Calculated properties

tetragonal Rb2TeCl2Br4 in I4/m
functional: r2SCAN+D4
remark: doubtful
direction-averaged hole mass m_h (harmonic mean): 1.322 m_e